isolated Al2O3(001) slab of 4 cation layers built from the θ phase (C2/m), indexed with a = 11.8 Å, b = 2.9 Å, c = 5.6 Å, no adsorbates | r2SCAN+rVV10 (remark: not checked against measurements) | energy of the crystal that it was cut from relative to the bulk α (corundum, R-3c) phase 76.9 meV per cation